First-principles data

At the r2SCAN+rVV10 level, MoCl5 adsorbed on H-passivated Ge(100)-2×1 with each dimer atom bonded to one H (surface cell area 1.28 nm²) (remark: not checked against measurements; an electron probably moves on adsorption) shows an energy change on adsorption of the intact molecule (negative if bound) of -0.92 eV.

At the ωB97M-V//r2SCAN+rVV10 level, the reaction Ru(dmbd)(CO)3 → Ru(dmbd)(CO)2* + CO (Ru(dmbd)(CO)3 = tricarbonyl(2,3-dimethylbutadiene)ruthenium) on F/NH-terminated amorphous Si3N4 (4.3 F nm⁻², 4.3 NH nm⁻²) (surface cell area 1.16 nm²) (remark: not checked against measurements; its edge-sharing tetrahedra may be unusually reactive; one patch of a glass that a learned potential made; the slab has a lower form) shows a ΔE, separated reactants → separated products of 0.40 eV.

According to transition-state theory on r2SCAN+rVV10, trihydrido(trimethylamine)aluminium adsorbed on bare TiN(100) (1.16 nm² cell, gas at 10 Pa) (remark: not checked against measurements; its electronic state is in doubt) has a log10(equilibrium coverage) of the molecularly adsorbed species at 250 °C, as a fraction of sites and with reactions neglected of 0.0.

According to transition-state theory on HSE06-D3(BJ)//r2SCAN+rVV10, MoCl5 adsorbed on Si(100)-(2×1), with one Cl on each dimer atom (1.18 nm² cell, gas at 10 Pa) (remark: not checked against measurements) has a log10(equilibrium coverage) of the molecularly adsorbed species at 250 °C, as a fraction of sites and with reactions neglected of -8.5.

At the transition-state theory on r2SCAN+rVV10 level, H2 adsorbed on a full inhibitor layer of isopropanol (bound by iPrOH → C3H7O* + ½ H2; 3.8 per nm²) on bare Ru(0001) (1.57 nm² cell) (remark: this method missed its lab check on layers' densities and losses; the adsorbed molecule has a nearly broken bond) shows an Arrhenius E_des for intact molecular desorption at 250 °C of 0.40 eV, a base-10 logarithm of the Arrhenius A factor for non-dissociative desorption in s⁻¹ at 250 °C of 14.8, a decadic logarithm of the molecular desorption rate constant in s⁻¹ at 150 °C of 10.0, a decadic logarithm of the molecular desorption rate constant in s⁻¹ at 250 °C of 10.9, a decadic logarithm of the molecular desorption rate constant in s⁻¹ at 350 °C of 11.5 and a decadic logarithm of the molecular desorption rate constant in s⁻¹ at 450 °C of 11.9.

According to r2SCAN+rVV10, a full inhibitor layer of 3-hexyne (bound by hexyne → C6H10*) on disordered RuO2 layer on Ru(0001), with 3.8 OH per nm² (a model of ruthenium's native oxide) (1.57 nm² cell, 0.6 molecules per nm²) (remark: one more molecule would fit; one patch of a glass that a learned potential made) has a fractional coverage based on van der Waals radii of 0.23, a largest pinhole diameter of 8.9 Å and an average layer height above the surface, taken at the molecules' uppermost atoms of 3.5 Å.

At the rev-vdW-DF2//r2SCAN+rVV10 level, the reaction Ru(tmm)(CO)3 → RuC6H6O2* + CO* (Ru(tmm)(CO)3 = tricarbonyl(trimethylenemethane)ruthenium) at a full inhibitor layer of butanethiol (bound by BuSH → C4H9S* + ½ H2; 5.0 per nm²), less one molecule per cell, on (2×1)-O/Mo(110) with 1/2 ML of O at 3-fold sites (surface cell area 1.82 nm²) (remark: not checked against measurements; a higher saddle may lie on the way; an unconfirmed saddle; the reference layer relaxed to a lower form) shows an ETS relative to the separated reactants of 1.92 eV, an ETS − EIS, with the adsorbed state as initial state (IS) of 2.30 eV and a ΔETS = ETS(with inhibitor) − ETS(without inhibitor), best site on each surface of 2.14 eV.

At the transition-state theory on optB88-vdW//r2SCAN+rVV10 level, the reaction AlH3(NMe3) → AlH3* + NMe3* (AlH3(NMe3) = trihydrido(trimethylamine)aluminium) at a full inhibitor layer of aniline (bound by aniline → C6H6N* + ½ H2; 5.4 per nm²) on pristine Cu(111) (A = 1.48 nm², P = 10 Pa) (remark: not checked against measurements; a surface atom is drawn up, over an unknown barrier; an inhibitor lifts off the surface, over an unknown barrier; from a constrained structure, not a true saddle; includes a rearrangement of the surface; other bonds change too; with estimated vibrations) shows an Arrhenius activation energy for reaction from the adsorbed state (250 °C) of 2.02 eV, a log10(k/s⁻¹) from the adsorbed state at 250 °C of -7.1 and a log10 of the fraction of impinging molecules that react at 250 °C of -20.4.

At the HSE06-D3(BJ)//r2SCAN+rVV10 level, MoOCl4 adsorbed on hydroxylated wurtzite ZnO(0001), with 5.6 bridging OH per nm² (1.08 nm² cell) (remark: not checked against measurements; a lower, reacted state exists; includes a rearrangement of the surface; the polar slab has an unscreened field) shows an energy change on adsorption of the intact molecule (negative if bound) of -3.84 eV.

According to transition-state theory on r2SCAN+rVV10, trichloro(cyclopentadienyl)hafnium adsorbed on a full inhibitor layer of aniline (bound by aniline → C6H6N* + ½ H2; 2.7 per nm²), less one molecule per cell, on pristine W(110) (surface cell area 1.48 nm²) (remark: not checked against measurements; with estimated vibrations) has an Arrhenius E_des for intact molecular desorption at 250 °C of 1.76 eV, a base-10 logarithm of the Arrhenius A factor for non-dissociative desorption in s⁻¹ at 250 °C of 18.7, a decadic logarithm of the molecular desorption rate constant in s⁻¹ at 150 °C of -2.4, a decadic logarithm of the molecular desorption rate constant in s⁻¹ at 250 °C of 1.7 and a decadic logarithm of the molecular desorption rate constant in s⁻¹ at 350 °C of 4.4.

At the transition-state theory on optB88-vdW//r2SCAN+rVV10 level, the reaction O-H* + Cu(hfac)2 → O-Cu(hfac)* + Hhfac (Cu(hfac)2 = bis(hexafluoroacetylacetonato)copper) at a full inhibitor layer of (dimethylamino)trimethylsilane (bound by SiMe3(NMe2) + H* → SiC3H9* + C2H7N; 0.7 per nm²) on methyl-functionalized amorphous SiO2 (model of SiOCH) with 2.8 Si-CH3/nm² and 1.4 OH/nm² (A = 1.45 nm², P = 10 Pa) (remark: not checked against measurements; no saddle was found; one patch of a glass that a learned potential made; the products lie above the transition state; the slab may have a lower form; with estimated vibrations) shows a log10 of the fraction of impinging molecules that react at 250 °C of -10.1.

At the transition-state theory on ωB97M-V//r2SCAN+rVV10 level, the reaction [C4H9S]* + HfCl4 → Cl* + [C4H9S]HfCl3 at a full inhibitor layer of butanethiol (bound by BuSH + OH* → C4H9S* + H2O; 3.8 per nm²), less one molecule per cell, on hydroxylated m-HfO2(-111) (2.3 terminal OH/nm², 2.3 bridging OH/nm²) (A = 1.31 nm², P = 10 Pa) (remark: not checked against measurements; no saddle was found; the adsorbed product is only the whole precursor, with a bridging ligand; the products lie above the transition state; with estimated vibrations) shows a common logarithm of the net per-site reaction rate in s⁻¹ at 150 °C, competition from other reactions ignored of -12.7, a common logarithm of the net per-site reaction rate in s⁻¹ at 250 °C, competition from other reactions ignored of -6.3 and a common logarithm of the net per-site reaction rate in s⁻¹ at 350 °C, competition from other reactions ignored of -1.9.

At the optB88-vdW//r2SCAN+rVV10 level, the reaction C4H9S* → C4H9* + S* at a full inhibitor layer of butanethiol (bound by BuSH → C4H9S* + H*; 5.1 per nm²) on clean C54-TiSi2(001) (surface cell area 1.57 nm²) (remark: r2SCAN+rVV10 missed its lab check on layers' densities and losses; the products may lie far above their lowest places; the slab has a lower form) shows a ΔE_rxn (adsorbed products) of 0.56 eV.

According to transition-state theory on optB88-vdW//r2SCAN+rVV10, the reaction C5H7O2* + H2 → Hacac + H* at a full inhibitor layer of acetylacetone (enol) (bound by Hacac → C5H7O2* + ½ H2; 2.7 per nm²) on pristine Co(0001) (A = 1.47 nm², P = 10 Pa) (remark: r2SCAN+rVV10 missed its lab check on layers' densities and losses; the loss may only thin the layer) has a common logarithm of the net per-site reaction rate in s⁻¹ at 150 °C, competition from other reactions ignored of -10.5, a common logarithm of the net per-site reaction rate in s⁻¹ at 250 °C, competition from other reactions ignored of -7.9, a common logarithm of the net per-site reaction rate in s⁻¹ at 350 °C, competition from other reactions ignored of -6.2 and a common logarithm of the net per-site reaction rate in s⁻¹ at 450 °C, competition from other reactions ignored of -5.0.

At the rev-vdW-DF2//r2SCAN+rVV10 level, the reaction Hf(MeCp)2Me2 → HfC13H17* + CH3* (Hf(MeCp)2Me2 = dimethylbis(methylcyclopentadienyl)hafnium) on amorphous MoO3 with 4.1 OH per nm² (a model of molybdenum's native oxide) (1.46 nm² cell) (remark: r2SCAN+rVV10 missed its lab check on barriers; a higher saddle may lie on the way; a spin crossing wasn't calculated; its electronic state is in doubt; one patch of a glass that a learned potential made; the path was followed in a higher electronic state) shows an ETS − EIS, with the adsorbed state as initial state (IS) of 0.77 eV and an ETS relative to the separated reactants of -0.03 eV.

At the transition-state theory on r2SCAN+rVV10 level, the reaction Si-H* + RuO4 → Si-(RuO4·H)* on Si0.5Ge0.5(100)-(2×1):H (1 H per dimer atom) (A = 1.22 nm², P = 10 Pa) (remark: this method missed its lab check on sticking probabilities; a lower, reacted state exists; one random arrangement of the alloy) shows an Arrhenius activation energy for reaction from the adsorbed state (250 °C) of 0.08 eV, a log10(A / s⁻¹) for the reaction from the adsorbed state at 250 °C of 12.4, a log10(k/s⁻¹) from the adsorbed state at 250 °C of 11.7, a common logarithm of the rate coefficient for the reverse process (per second) at 250 °C of -10.9 and a log10 of the fraction of impinging molecules that react at 250 °C of -0.5.